First-principles data

We ran G0W0 from r2SCAN on PbB2Se4 in I422, No. 97 and found that its calculated minimum direct gap minus fundamental gap from G0W0, excluding exciton binding is 0.06 eV.